First-principles data

* Ga4Al3SbAs6 (R3m), shear strain of +2.25% between the [11-20] and [0001] directions: MACE-MPA-0 (machine-learned potential) strain energy 1.027 meV per atom, shear stress τ 0.599 GPa
* In5Ga3P4As4 (Cm), +0.5% equibiaxial strain in (010): PBEsol strain energy 0.472 meV per atom, mean in-plane stress (negative in compression) 0.662 GPa
* indium aluminum arsenide (InAlAs2) (P3m1), -2% equibiaxial strain in (11-20): PBEsol strain energy 7.754 meV per atom, mean in-plane stress (negative in compression) -2.420 GPa
* Al4GaNP4 (Imm2), -2% uniaxial strain along [001]: PET-OMat-S (machine-learned potential) strain energy 1.909 meV per atom, axial stress under uniaxial loading (tensile positive) -1.619 GPa
* In2TeS (Ima2), +1.2% equibiaxial strain in (001): rev-vdW-DF2 strain energy 1.314 meV per atom, mean in-plane stress (negative in compression) 0.585 GPa
* Sc3CuSiS7 (P63), shear strain of +3.38% between the [1-100] and [11-20] directions: MACE-MPA-0+D3(BJ) (machine-learned potential) strain energy 2.454 meV per atom, shear stress τ 1.295 GPa
* Ni-Ag-In compound Ni5AgIn9 (P31m), +1% equibiaxial strain in (0001): PBEsol (remark: doubtful) strain energy 2.377 meV per atom
* silver indium fluoride (AgIn2F7) (R-3m), under uniaxial strain of -2.25% in the [0001] direction: HSE06 strain energy 2.772 meV per atom, axial stress under uniaxial loading (tensile positive) -2.565 GPa
* Ti-Re-Al compound Ti3Re8Al (P3m1), ε_biax = +3% in the (0001) plane, all other strains zero: PET-OMat-S (machine-learned potential) strain energy 46.66 meV per atom, mean in-plane stress (negative in compression) 14.19 GPa
* KBe2BO3F2 (R-3c), +6.75% shear strain between [11-20] and [0001]: MACE-MPA-0 (machine-learned potential) strain energy 2.928 meV per atom, shear stress τ 1.123 GPa
* indium telluride (In2Te3) (Cmc21), -0.5% equibiaxial strain in (001): r2SCAN+D3(BJ) strain energy 0.337 meV per atom, mean in-plane stress (negative in compression) -0.295 GPa
* Cd5HgS3TeSe2 (Cm), -0.8% equibiaxial strain in (001): r²SCAN strain energy 0.846 meV per atom, mean in-plane stress (negative in compression) -0.516 GPa
* V-Co compound V3Co (Pm-3n), -2% equibiaxial strain in (110): MEAM (force field) strain energy 8.856 meV per atom, mean in-plane stress (negative in compression) -5.532 GPa
* K2MoOCl5 (I4mm), under uniaxial strain of -1% in the [100] direction: SevenNet-l3i5+D3(BJ) (machine-learned potential) strain energy 0.173 meV per atom, axial stress under uniaxial loading (tensile positive) -0.219 GPa
* W5Mo (C2/m), +2.4% biaxial strain in the (100) plane: EAM (force field) strain energy 30.27 meV per atom, mean in-plane stress (negative in compression) 12.33 GPa
* Cd2SeTe (P-4m2), +3% uniaxial strain along [100], other dimensions held: Stillinger-Weber (force field) strain energy 6.809 meV per atom, axial stress under uniaxial loading (tensile positive) 2.328 GPa
* Sc-Pt-Sn compound Sc5Pt4Sn (P4/mmm), +2.4% axial strain along [100] at fixed cross-section: PBEsol (remark: doubtful) strain energy 4.358 meV per atom
* Cd4Hg2SeSTe4 (C222), -0.5% equibiaxial strain in (001): GAM strain energy 0.308 meV per atom, mean in-plane stress (negative in compression) -0.175 GPa
* indium antimonide (InSb) (Cmcm), -1% equibiaxial strain in (100): PET-OMat-S (machine-learned potential) strain energy 1.711 meV per atom, mean in-plane stress (negative in compression) -0.985 GPa
* LaAsO4 (I41/amd), -1% equibiaxial strain in (001): MACE-MPA-0+D3(BJ) (machine-learned potential) strain energy 1.789 meV per atom, mean in-plane stress (negative in compression) -1.931 GPa
* C3Si (Pmma), ε_biax = +4.5% in the (001) plane, all other strains zero: LDA strain energy 64.24 meV per atom, mean in-plane stress (negative in compression) 26.27 GPa
* hafnium zirconium iron arsenide (Hf4Zr2FeAs2) (Amm2), under uniaxial strain of -3% in the [010] direction: MACE-MPA-0 (machine-learned potential) strain energy 7.720 meV per atom, axial stress under uniaxial loading (tensile positive) -4.278 GPa
* Zr-Pd-Ni-Al compound Zr3Pd2NiAl3 (P-62m), under uniaxial strain of +0.5% in the [11-20] direction: SevenNet-0 (machine-learned potential) (remark: doubtful: it relaxed to a cell whose proportions differ from the given one's by over 8%) strain energy 0.029 meV per atom, axial stress under uniaxial loading (tensile positive) 0.122 GPa
* uranium tungsten boride (UWB4) (Cmmm), ε_biax = +3% in the (001) plane, all other strains zero: PET-OMat-S (machine-learned potential) strain energy 31.49 meV per atom, mean in-plane stress (negative in compression) 15.05 GPa
* uranium iron silicide (UFe2Si2) (I4/mmm), +2.25% equibiaxial strain in (001): SevenNet-l3i5 (machine-learned potential) strain energy 14.01 meV per atom, mean in-plane stress (negative in compression) 6.733 GPa
* Cu3AsTe4 (I-42m), shear strain of +1.5% between the [110] and [001] directions: PET-OMat-S (machine-learned potential) strain energy 0.397 meV per atom, shear stress τ 0.312 GPa
* cadmium mercury oxide (Cd4HgO5) (C2/m), ε_biax = +3.6% in the (001) plane, all other strains zero: r²SCAN strain energy 29.47 meV per atom, mean in-plane stress (negative in compression) 9.142 GPa
* GaAlSe2 (I4/mcm), +1.5% biaxial strain in the (001) plane, other dimensions held: r²SCAN strain energy 1.866 meV per atom, mean in-plane stress (negative in compression) 0.964 GPa
* Ga2InPAs2 (P3m1), ε_biax = +3% in the (0001) plane, all other strains zero: PBEsol strain energy 19.53 meV per atom, mean in-plane stress (negative in compression) 4.229 GPa
* LiNbO3-type MgTiO3, +2% equibiaxial strain in (0001): rigid-ion Morse (force field) strain energy 9.502 meV per atom, mean in-plane stress (negative in compression) 7.240 GPa
* indium gallium antimonide (In3GaSb4) (I-42m), under uniaxial strain of +2% in the [110] direction: PBEsol strain energy 2.322 meV per atom, axial stress under uniaxial loading (tensile positive) 1.143 GPa
* BiInO3 (Pna21), +1.6% uniaxial strain along [010]: r²SCAN strain energy 1.357 meV per atom, axial stress under uniaxial loading (tensile positive) 2.096 GPa